crystal, symmetry, system, method, lowest zone-centre optic mode frequency (negative when imaginary) [1/cm]
CdPb3S2Se2, Pmm2, on the lattice of MgPb3S2Se2, PBEsol, 33.37
sodium diselenide (NaSe), P-1, -, PBEsol, 89.05
Fe5Ga, C2/m, -, PET-OMat-S (machine-learned potential), 130.8
AlSbAs2, Cm, -, PET-OMAD-S (machine-learned potential), 98.58